First-principles data

1. −1.5% biaxially strained clean GaAs(110), reaction AsH3(g) → AsH2* + H* (dissociative adsorption; AsH2 goes to the Ga atom and H to the As atom) at two bonded surface atoms (bare Ga and bare As), 1.31 nm² cell: r²SCAN+rVV10 TS distance between the As and Ga atoms that become bonded 2.59 Å, TS distance between the H and As atoms that become bonded 1.86 Å, transition-state interatomic distance of the As–H bond broken in the reaction 2.04 Å, lower bound on ν_imag at the transition state 622 1/cm